We ran DFT-PBEsol on In2Al2P3Bi (Pm) and found that its ⟨d_NN⟩ (Bi site, 4-fold coordination) is 2.721 Å.
When BiGa₂AlP₄ (Pm) is calculated with DFT-PBE, the ⟨d_NN⟩ (Bi site, 4-fold coordination) is 2.755 Å.
When Ga₃AlPBi₃ (Cm) is calculated with DFT-PBE, the ⟨d_NN⟩ (Bi site, 4-fold coordination) is 2.767 Å.
We ran DFT-PBEsol on Ga₃PBiSb (Cm) and found that its ⟨d_NN⟩ (Bi site, 4-fold coordination) is 2.707 Å.
We ran DFT-PBE on Al3BiAs2O12 (C2) and found that its ⟨d_NN⟩ (Bi site, 4-fold coordination) is 2.013 Å.
When Ga₃AlAs₃Bi (Pm) is calculated with DFT-PBEsol, the ⟨d_NN⟩ (Bi site, 4-fold coordination) is 2.647 Å.